Task: estimate the ωB97X-D3(BJ) result for the reactant complex of the gas-phase abstraction Nb(CH3)3Cl2 + Cl → Nb(CH2)(CH3)2Cl2 + HCl (doublet).
Answer: net spin population (α − β) on the first reactant moiety 0.50